Simulation summary

LiMgSeCl (R3m, No. 160) / r2SCAN (remark: doubtful) / hole eff. mass (directional harmonic avg.): 0.672 m0